First-principles data

1. substrate-free HfO₂ film with a thickness of 8 cation layers, cut parallel to the (111) plane of the polar Pca21 crystal, polar axis c, with 4 × (O replaced by 2 F) on each face per 45 Å² cell: r2SCAN+rVV10 (remark: not checked against measurements) mean Bader charge of the cations in cation layer 1 from the face the polarization points toward 2.72 e, mean Bader charge of the cations in cation layer 2 from the face the polarization points toward 2.67 e, mean Bader charge of the cations in cation layer 3 from the face the polarization points toward 2.66 e, mean Bader charge of the cations in cation layer 4 from the face the polarization points toward 2.66 e, mean Bader charge of the cations in cation layer 5 from the face the polarization points toward 2.66 e, mean Bader charge of the cations in cation layer 6 from the face the polarization points toward 2.66 e
2. free-standing brookite TiO₂(210) slab with 5 cation layers, indexed on a 9.2 × 5.4 × 5.1 Å cell, bare: r2SCAN+rVV10 (remark: not checked against measurements) average Bader charge on the cations of cation plane 1, counting inwards from the surface (mean of the two sides) 2.30 e, average Bader charge on the cations of cation plane 2, counting inwards from the surface (mean of the two sides) 2.35 e, average Bader charge on the cations of cation plane 3, counting inwards from the surface (mean of the two sides) 2.35 e
3. substrate-free ZrO₂ film with a thickness of 6 cation layers, cut parallel to the (001) plane of the polar Pca21 crystal, polar axis c, at -1.5% biaxial strain, with 1 × (OH⁻ added on the positive face and H⁺ added on the negative face) per 26 Å² cell: r2SCAN+rVV10 (remark: not checked against measurements) mean Bader charge of the cations in cation layer 1 from the face the polarization points toward 2.64 e, mean Bader charge of the cations in cation layer 2 from the face the polarization points toward 2.68 e, mean Bader charge of the cations in cation layer 3 from the face the polarization points toward 2.68 e, mean Bader charge of the cations in cation layer 4 from the face the polarization points toward 2.68 e, mean Bader charge of the cations in cation layer 5 from the face the polarization points toward 2.68 e, mean Bader charge of the cations in cation layer 6 from the face the polarization points toward 2.63 e
4. substrate-free Hf₀.₅Zr₀.₅O₂ film with a thickness of 5 cation layers, cut parallel to the (111) plane of the polar Pca21 crystal, polar axis c, Hf and Zr in alternate planes, 1×2 cell, with 3 × (F⁻ added on the positive face and O replaced by F on the negative face) per 91 Å² cell: r2SCAN+rVV10 (remark: not checked against measurements) mean Bader charge of the cations in cation layer 1 from the face the polarization points toward 2.66 e, mean Bader charge of the cations in cation layer 2 from the face the polarization points toward 2.67 e, mean Bader charge of the cations in cation layer 3 from the face the polarization points toward 2.67 e, mean Bader charge of the cations in cation layer 4 from the face the polarization points toward 2.67 e, mean Bader charge of the cations in cation layer 5 from the face the polarization points toward 2.66 e
5. unsupported AlN(110) film (NaCl structure, Fm-3m, 9 cation layers), bare: r2SCAN+rVV10 (remark: not checked against measurements) average Bader charge on the cations of cation plane 1, counting inwards from the surface (mean of the two sides) 2.29 e, average Bader charge on the cations of cation plane 2, counting inwards from the surface (mean of the two sides) 2.46 e, average Bader charge on the cations of cation plane 3, counting inwards from the surface (mean of the two sides) 2.47 e, average Bader charge on the cations of cation plane 4, counting inwards from the surface (mean of the two sides) 2.47 e, average Bader charge on the cations of cation plane 5, counting inwards from the surface (mean of the two sides) 2.47 e
6. free-standing wz-ZnO(10-10) (bulk space group P6_3mc, thickness of 6 cation layers), 2×1 cell, with 2 HF taken up on each face per 34 Å² cell: r2SCAN+rVV10 (remark: not checked against measurements) average Bader charge on the cations of cation plane 1, counting inwards from the surface (mean of the two sides) 1.31 e, average Bader charge on the cations of cation plane 2, counting inwards from the surface (mean of the two sides) 1.27 e, average Bader charge on the cations of cation plane 3, counting inwards from the surface (mean of the two sides) 1.27 e
7. unsupported MgO(100) film (NaCl structure, Fm-3m, 8 cation layers), 2×2 cell, with 2 HF taken up on each face per 35 Å² cell: r2SCAN+rVV10 (remark: not checked against measurements) average Bader charge on the cations of cation plane 1, counting inwards from the surface (mean of the two sides) 1.69 e, average Bader charge on the cations of cation plane 2, counting inwards from the surface (mean of the two sides) 1.67 e, average Bader charge on the cations of cation plane 3, counting inwards from the surface (mean of the two sides) 1.67 e, average Bader charge on the cations of cation plane 4, counting inwards from the surface (mean of the two sides) 1.67 e
8. free-standing wz-GaN(0001) (bulk space group P6_3mc, thickness of 10 cation layers), bare: r2SCAN+rVV10 (remark: not checked against measurements; the relaxation didn't fully converge) mean Bader charge of the cations in cation layer 1 from the face the polarization points toward 1.24 e, mean Bader charge of the cations in cation layer 2 from the face the polarization points toward 1.60 e, mean Bader charge of the cations in cation layer 3 from the face the polarization points toward 1.62 e, mean Bader charge of the cations in cation layer 4 from the face the polarization points toward 1.62 e, mean Bader charge of the cations in cation layer 5 from the face the polarization points toward 1.62 e, mean Bader charge of the cations in cation layer 6 from the face the polarization points toward 1.62 e